DFT results

DFT (r2SCAN) run on Mg-Rh compound Mg5Rh2 (space group P6_3/mmc) finished: bandwidth of hyperbolic dispersion = 0.00 eV, mean ε2 over 800–2500 nm (interband only, no Drude term) = 45
DFT (r2SCAN) run on SrAg4Sn2 (space group P42/mnm) finished: bandwidth of hyperbolic dispersion = 0.00 eV, mean ε2 over 800–2500 nm (interband only, no Drude term) = 35
DFT (r2SCAN) run on Ni3Pd2Se8 (nickel palladium selenide) (space group C2/m) finished: bandwidth of hyperbolic dispersion = 0.00 eV, mean ε2 over 800–2500 nm (interband only, no Drude term) = 43
DFT (r2SCAN) run on Ni9Ge2Sb (space group P4/mmm) finished: bandwidth of hyperbolic dispersion = 0.00 eV, mean ε2 over 800–2500 nm (interband only, no Drude term) = 50
DFT (r2SCAN) run on Rh-Au-Zn compound RhAu5Zn8 (space group I-4) finished: bandwidth of hyperbolic dispersion = 0.00 eV, mean ε2 over 800–2500 nm (interband only, no Drude term) = 59
DFT (r2SCAN) run on Ti3SnCN (space group P-3m1) finished: bandwidth of hyperbolic dispersion = 0.00 eV, mean ε2 over 800–2500 nm (interband only, no Drude term) = 43
DFT (r2SCAN) run on Nb-Ni-Cu compound Nb2NiCu (space group P4/mmm) finished: bandwidth of hyperbolic dispersion = 0.00 eV, mean ε2 over 800–2500 nm (interband only, no Drude term) = 41
DFT (r2SCAN) run on Au-Ga-Sn compound Au2Ga2Sn (space group P6_3/mmc) finished: bandwidth of hyperbolic dispersion = 0.00 eV, mean ε2 over 800–2500 nm (interband only, no Drude term) = 44
DFT (r2SCAN) run on Ru-Rh compound RuRh5 (space group Cmmm) finished: bandwidth of hyperbolic dispersion = 0.00 eV, mean ε2 over 800–2500 nm (interband only, no Drude term) = 91
DFT (r2SCAN) run on Ag-Au-In compound AgAu2In2 (space group P4/mbm) finished: bandwidth of hyperbolic dispersion = 0.00 eV, mean ε2 over 800–2500 nm (interband only, no Drude term) = 47
DFT (r2SCAN) run on ordered HfPdAgIn0.5Al0.5 (space group P-4m2) finished: bandwidth of hyperbolic dispersion = 0.00 eV, mean ε2 over 800–2500 nm (interband only, no Drude term) = 25
DFT (r2SCAN) run on Y4Pd2Zn5 (space group P2/m) finished: bandwidth of hyperbolic dispersion = 0.00 eV, mean ε2 over 800–2500 nm (interband only, no Drude term) = 44
DFT (r2SCAN) run on CaNb3Se6 (calcium niobium selenide) (space group P6_3/mcm) finished: bandwidth of hyperbolic dispersion = 0.10 eV, mean ε2 over 800–2500 nm (interband only, no Drude term) = 0.06
DFT (r2SCAN) run on La-Ga-Al compound LaGa2Al4 (space group Cmmm) finished: bandwidth of hyperbolic dispersion = 0.00 eV, mean ε2 over 800–2500 nm (interband only, no Drude term) = 64
DFT (r2SCAN) run on La2Ni3ZnGa4 (space group P-4m2) finished: bandwidth of hyperbolic dispersion = 0.00 eV, mean ε2 over 800–2500 nm (interband only, no Drude term) = 35
DFT (r2SCAN) run on La-Mg-Ir compound LaMg3Ir2 (space group C2/m) finished: bandwidth of hyperbolic dispersion = 0.00 eV, mean ε2 over 800–2500 nm (interband only, no Drude term) = 41
DFT (r2SCAN) run on Ca-Pd-In compound CaPd3In5 (space group Cmcm) finished: bandwidth of hyperbolic dispersion = 0.00 eV, mean ε2 over 800–2500 nm (interband only, no Drude term) = 52
DFT (r2SCAN) run on Sc-Cu-Ga compound ScCu3Ga2 (space group P6_3/mmc) finished: bandwidth of hyperbolic dispersion = 0.08 eV, mean ε2 over 800–2500 nm (interband only, no Drude term) = 42
DFT (r2SCAN) run on Y-Zn compound YZn3 (space group Pnma) finished: bandwidth of hyperbolic dispersion = 0.00 eV, mean ε2 over 800–2500 nm (interband only, no Drude term) = 38
DFT (r2SCAN) run on La-Cu-Ga compound La2Cu2Ga (space group Immm) finished: bandwidth of hyperbolic dispersion = 0.00 eV, mean ε2 over 800–2500 nm (interband only, no Drude term) = 42
DFT (r2SCAN) run on Pt-In-Ga compound Pt3In2Ga2 (space group C2/m) finished: bandwidth of hyperbolic dispersion = 0.00 eV, mean ε2 over 800–2500 nm (interband only, no Drude term) = 32
DFT (r2SCAN) run on La-Mg-Ni compound LaMg5Ni2 (space group Immm) finished: bandwidth of hyperbolic dispersion = 0.00 eV, mean ε2 over 800–2500 nm (interband only, no Drude term) = 42
DFT (r2SCAN) run on V5W2Al (space group I4/mmm) finished: bandwidth of hyperbolic dispersion = 0.00 eV, mean ε2 over 800–2500 nm (interband only, no Drude term) = 51
DFT (r2SCAN) run on CuNiSe2 (copper nickel selenide) (space group P-1) finished: bandwidth of hyperbolic dispersion = 0.00 eV, mean ε2 over 800–2500 nm (interband only, no Drude term) = 34